complex formation equilibrium [Ga(H2O)6]³⁺ + C2H6O7P2²⁻ ⇄ [Ga(C2H6O7P2)(H2O)4]⁺ + 2 H2O in aqueous medium, ligand, in any protonation state: 1-hydroxyethane-1,1-diphosphonate by ωB97M-V/SMD//B3LYP-D4 with no outer waters (remark: this method missed its lab check; the method's mean absolute error on like measurements is 8.1 log units) → log stability constant (log₁₀ K) at 25 °C 24.7, standard reaction free energy ΔG° at 25 °C -140.8 kJ/mol
the aqueous equilibrium [Ga(H2O)6]³⁺ + C7H3NO4²⁻ ⇌ [Ga(C7H3NO4)(H2O)3]⁺ + 3 H2O, ligand, in any protonation state: dipicolinate by ωB97M-V/SMD//B3LYP-D4 with 12 explicit outer waters (remark: this method missed its lab check; the method's mean absolute error on like measurements is 1.8 log units; a structure keeps a stray imaginary mode) → log stability constant (log₁₀ K) at 25 °C 13.5, standard reaction free energy ΔG° at 25 °C -77.2 kJ/mol
the aqueous equilibrium [In(H2O)6]³⁺ + C5H5N ⇌ [In(C5H5N)(H2O)5]³⁺ + H2O, ligand, in any protonation state: pyridine by PBE0-D3(BJ)/SMD//B3LYP-D4 with 12 explicit outer waters (remark: the same calculation in ωB97M-V/SMD missed its lab check; the method's mean absolute error on like measurements is 2.2 log units) → log stability constant (log₁₀ K) at 25 °C 6.7
the aqueous equilibrium [Ga(H2O)6]³⁺ + C2H7NO ⇌ [Ga(C2H7NO)(H2O)4]³⁺ + 2 H2O, ligand, in any protonation state: ethanolamine by ωB97M-V/SMD//B3LYP-D4 with no outer waters (remark: this method missed its lab check; the method's mean absolute error on like measurements is 8.1 log units) → log stability constant (log₁₀ K) at 25 °C 9.8, standard reaction free energy ΔG° at 25 °C -56.2 kJ/mol
the aqueous equilibrium [Fe(H2O)6]³⁺ + CH4N2O ⇌ [Fe(CH4N2O)(H2O)5]³⁺ + H2O, ligand, in any protonation state: urea by LC-ωPBE-D3(BJ)/SMD//B3LYP-D4 with no outer waters (remark: the same calculation in ωB97M-V/SMD missed its lab check; the method's mean absolute error on like measurements is 8.8 log units) → log stability constant (log₁₀ K) at 25 °C 4.6
the aqueous equilibrium [Sc(H2O)7]³⁺ + SO4²⁻ ⇌ [Sc(SO4)(H2O)5]⁺ + 2 H2O, ligand, in any protonation state: sulfate by ωB97M-V/SMD//B3LYP-D4 with no outer waters (remark: this method missed its lab check; the method's mean absolute error on like measurements is 8.1 log units) → log stability constant (log₁₀ K) at 25 °C 18.3, standard reaction free energy ΔG° at 25 °C -104.3 kJ/mol
the aqueous equilibrium [Cd(H2O)7]²⁺ + HPO4²⁻ ⇌ [Cd(HPO4)(H2O)5] + 2 H2O, ligand, in any protonation state: phosphate by r2SCAN-D4/SMD//B3LYP-D4 with no outer waters (remark: the same calculation in ωB97M-V/SMD missed its lab check; the method's mean absolute error on like measurements is 8.8 log units) → log stability constant (log₁₀ K) at 25 °C 11.7
stepwise complex formation reaction [AlCl(H2O)5]²⁺ + Cl⁻ ⇌ [AlCl2(H2O)4]⁺ + H2O in aqueous medium by r2SCAN-D4/SMD//B3LYP-D4 with 12 explicit outer waters (remark: the same calculation in ωB97M-V/SMD missed its lab check; the method's mean absolute error on like measurements is 1.9 log units; a structure keeps a stray imaginary mode) → log stability constant (log₁₀ K) at 25 °C -6.5
the aqueous equilibrium [Ni(C2H3N3)(H2O)5]²⁺ + C2H3N3 ⇌ [Ni(C2H3N3)2(H2O)4]²⁺ + H2O, ligand, in any protonation state: 1,2,4-triazole by ωB97M-V/C-PCM//B3LYP-D4 with no outer waters (remark: the same calculation in ωB97M-V/SMD missed its lab check) → log stability constant (log₁₀ K) at 25 °C 3.7
[Ni(NH3)5(H2O)]²⁺ + NH3 ⇌ [Ni(NH3)6]²⁺ + H2O in water by ωB97M-V/SMD//B3LYP-D4 with no outer waters (remark: this method missed its lab check; the method's mean absolute error on like measurements is 8.1 log units) → log stability constant (log₁₀ K) at 25 °C 1.8, standard reaction free energy ΔG° at 25 °C -10.5 kJ/mol
complexation equilibrium [Hg(H2O)6]²⁺ + NO3⁻ ⇌ [Hg(NO3)(H2O)5]⁺ + H2O in water, ligand, in any protonation state: nitrate by ωB97M-V/C-PCM//B3LYP-D4 with no outer waters (remark: the same calculation in ωB97M-V/SMD missed its lab check) → log stability constant (log₁₀ K) at 25 °C 2.7
displacement of H2O from [In(H2O)6]³⁺ by C2H3N3 to form [In(C2H3N3)(H2O)5]³⁺ in aqueous solution, ligand, in any protonation state: 1,2,3-triazole by ωB97M-V/SMD//B3LYP-D4 with 12 explicit outer waters plus a DLPNO-CCSD(T) correction found without them (remark: the same calculation in ωB97M-V/SMD missed its lab check; the method's mean absolute error on like measurements is 2.3 log units) → log stability constant (log₁₀ K) at 25 °C 3.3